1. Zn on Hf's site near the interface of amorphous HfO2 on amorphous In3GaZn2O8, 2.0 Å into the amorphous HfO2 from interface 1, at a site bonded to 8 O: r2SCAN (remark: one site in one model; includes a wider rearrangement of the stack; involves a charge at which the stack's own anions bond to each other; not converged with the cell's size; the same calculation in HSE06 missed its lab check) effective U for charge state +1 -0.72 eV, effective U for charge state 0 0.62 eV, effective U for charge state -1 -0.07 eV
2. Ga_As near the Al2O3/As-terminated GaAs(001) interface, 3.4 Å into the GaAs from interface 2, the lower As-terminated (001) face of GaAs against Al2O3, at a site bonded to 4 Ga: TASK (remark: one site in one model; not converged with the cell's size; the same calculation in HSE06 missed its lab check) effective U for charge state -1 0.39 eV